Calculated properties

We ran PET-OMAD-S (machine-learned potential) on Au4Cu3In (I4/mmm, No. 139) (uniaxially strained by +2.4% along [100]) and found that its mean atomic volume is 15.4 Å³ per atom.